Simulation summary

formula; space group; system; method; electron band mass [m_e]
C18H4F4N4S4; P-1; at 4.5 GPa; DFT (LDA); 1.45